r2SCAN ΔSCF gives an In atom (with a share of the trapped electrons; neighbours O at 2.12, 2.18, 2.26 and 2.31 Å; nearest metal In at 2.84 Å; 2.08 Å from the defect) at an O vacancy (charge 0; the missing O was bonded to 2 In, 1 Ga and 1 Zn; nearest metals In at 2.0 Å, In at 2.1 Å, Ga at 2.4 Å, Zn at 2.4 Å and In at 3.2 Å) in InGaZnO4 in the amorphous state (remark: not checked against measurements; a learned potential made the glass) a ΔBE(In 3d) relative to the In mean in the defect-free film of -0.40 eV.